First-principles data

Compound  Case  Theory  Remark  C_Q (e²qQ/h) of ¹⁷O [MHz]
InGaZnO4 in a low-density amorphous state at 5.24 g/cm³  O atom (bonded to 2 In and 2 Zn; 3.18 Å from the defect) at interstitial H (charge +1; as a hydroxyl; nearest metals Ga at 2.3 Å, Zn at 2.6 Å, Zn at 2.8 Å, Ga at 3.3 Å and In at 3.5 Å)  HSE06 on r²SCAN geometries  such values missed their lab check; a learned potential made the glass  -1.37